rhombohedral Ga3CoNa3O8 [R-3m, rhombohedral] by r²SCAN+U → magnetic moment on the cobalt atom 1.08 Bohr magnetons